Calculated properties

Formula  Symmetry  Case  Method  Remark  Segregation energy per Al atom from the bulk to the relaxed fracture surface (negative for an embrittler) [eV]  Change in relaxed work of separation ΔW_sep/W_sep,0 relative to the pure crystal [%]
Cu  Fm-3m  cleavage through a sheet of Al on Cu sites in the (111) plane, 2.01 Al atoms/nm² (1 per 9 primitive surface cells), charge-neutral supercell, cleaved between atomic layers 2.06 Å apart  r2SCAN  this method missed its lab check  -0.19  -2.0